According to DFT-LDA, chlorine incorporated on the selenium sublattice (Cl<sub>Se</sub>) (next to 1 In and 3 Sn) in In<sub>3</sub>Sn<sub>3</sub>Se<sub>8</sub> [No. 166] (1 out of 16) (remark: doubtful: it includes the strain energy of another functional's geometry) has a ΔE<sub>sub</sub> of -1.45 eV.
According to rev-vdW-DF2, CoPt<sub>3</sub>Ni<sub>2</sub> [No. 12] has a density of states within about 0.2 eV of the Fermi energy of 1.342 states/eV per atom, a spin polarization near the Fermi level of -61.01 % and a highest spin magnetic moment among all atomic sites of 1.839 μB.
At the r2SCAN meta-GGA level, Y<sub>2</sub>ZnAl [No. 123] shows a density of states within about 0.2 eV of the Fermi energy of 0.536 states/eV per atom and an average electron speed at the Fermi level of 3.910 10⁵ m/s.
According to r2SCAN meta-GGA, the (010) facet of RbGeF<sub>2</sub>Cl [No. 11] (18.0 Å slab) has an ionization potential of 6.13 eV.
At the DFT (PBEsol) level, a neutral oxygen vacancy (V<sub>O</sub>) (3-fold site) in SrCO<sub>3</sub> [No. 44] (30-site supercell, all Δμ = 0 relative to the elemental phases) shows a ΔE<sub>f</sub> of 4.75 eV.
According to HSEsol+SOC, the (11-20) surface of MoRuGe [P-6m2] (8.4 Å film) has a density of states within about 0.2 eV of the Fermi energy of 0.648 states/eV per atom.
At the DFT (PBEsol) level, the (001) facet of FeCo<sub>6</sub>Ni<sub>2</sub> [No. 71] (10.5 Å slab) shows a density of states within about 0.2 eV of the Fermi energy of 1.193 states/eV per atom, a spin polarization near the Fermi level of -68.92 % and a highest spin magnetic moment among all atomic sites of 2.436 μB.
At the PET-OMat-S (machine-learned potential) level, the (11-20) surface of PtNiAl3 [P3m1] (6.2 Å film) shows a surface energy σ of 1.43 J m-2.
According to GAM, phosphorus incorporated on the selenium sublattice (P<sub>Se</sub>) (next to 2 Cu and 2 Rh) in Cu<sub>2</sub>RhSe<sub>4</sub> [No. 10] (1 out of 16) has a ΔE<sub>sub</sub> of 0.71 eV.
At the PBEsol+D3(BJ) level, a freestanding sheet of ZnTe [No. 166] (2-layer-thick film) shows a hole effective mass (harmonic mean over directions) of 0.214 m_0.
According to r2SCAN+rVV10+SOC, a neutral C vacancy in Hf2Nb2CN3 [P4/mmm] (32-atom cell, from the pure elements) (remark: doubtful) has a ΔE<sub>f</sub> of 0.53 eV.
According to OFR2, iridium incorporated on the iron sublattice (Ir<sub>Fe</sub>) (next to 8 Fe) in gupeiite (Fe<sub>3</sub>Si) (1 out of 24) has a density of states within about 0.4 eV of the Fermi energy of 0.852 states/eV per atom, a spin polarization near the Fermi level of 2.26 %, a net μ<sub>spin</sub> per cell of 39.04 μB and a highest spin magnetic moment among all atomic sites of 2.494 μB.
According to r2SCAN meta-GGA, Hg substituting for Ga in Mg3Ga [Pmmn] (1 in 8) has a unit-cell parameter a of 4.837 Å, a b lattice parameter of 6.082 Å, a c of 5.493 Å, an average bond length at the dopant site (12 nearest neighbors) of 3.056 Å and a ΔV/V (per-atom volumes) of 0.390 %.
According to HSE12s, Ti<sub>2</sub>Ni [No. 227] has a density of states within about 0.4 eV of the Fermi energy of 0.460 states/eV per atom.
At the HSE06 hybrid DFT level, the (010) surface of Ni3AgSn2Bi [Cm] (10.4 Å film) shows a density of states within about 0.2 eV of the Fermi energy of 0.427 states/eV per atom.
At the r2SCAN meta-GGA level, a neutral chlorine vacancy (V<sub>Cl</sub>) (1-fold site) in Cs<sub>2</sub>TlCl<sub>5</sub> [No. 107] (32-site supercell, all Δμ = 0 relative to the elemental phases) shows a ΔE<sub>f</sub> of 1.78 eV.
At the r2SCAN meta-GGA level, BaYMn<sub>4</sub>P<sub>4</sub> [No. 123] shows a unit-cell parameter a of 3.762 Å and a c of 11.77 Å.
At the r2SCAN meta-GGA level, the (10-10) facet of La<sub>3</sub>Pd<sub>2</sub>CuIn<sub>3</sub> [No. 189] (6.6 Å slab) shows a density of states within about 0.2 eV of the Fermi energy of 0.731 states/eV per atom.
According to DFT-LDA, the (100) surface of AgHg2AlS4 [I-42m] (5.8 Å film) has a calculated smallest valence-to-conduction band gap at the same k-point of 2.012 eV.
At the DFT (PBEsol) level, magnesium incorporated on the silver sublattice (Mg<sub>Ag</sub>) (next to 12 Ag) in PtAg<sub>3</sub> [No. 187] (with 3.7% magnesium) (remark: doubtful) shows a density of states within about 0.4 eV of the Fermi energy of 0.314 states/eV per atom.
According to PBEsol+DMFT, TaV<sub>2</sub>MoO<sub>6</sub> [No. 1] has a largest paramagnetic-state d-shell local moment at long times of 2.763 μB and a largest instantaneous d-shell moment m<sub>inst</sub> of 2.894 μB.
At the r2SCAN meta-GGA level, indium incorporated on the tin sublattice (In<sub>Sn</sub>) (6-fold site) in Sn<sub>4</sub>SbP<sub>2</sub> [No. 166] (1 out of 16) shows a unit-cell parameter a of 4.093 Å, a c of 36.62 Å, an average bond length at the dopant site (6 nearest neighbors) of 2.967 Å and a ΔV/V (per-atom volumes) of -0.075 %.
At the HSE06+D3(BJ) level, zinc incorporated on the gallium sublattice (Zn<sub>Ga</sub>) in GaI<sub>2</sub> [No. 12] (1 out of 8) shows a ΔE<sub>sub</sub> of 0.97 eV.
At the r2SCAN meta-GGA level, niobium incorporated on the manganese sublattice (Nb<sub>Mn</sub>) in Cs<sub>2</sub>MnBr<sub>6</sub> [No. 225] (1 out of 4) shows a unit-cell parameter a of 10.77 Å, an average bond length at the dopant site (6 nearest neighbors) of 2.536 Å and a ΔV/V (per-atom volumes) of 0.620 %.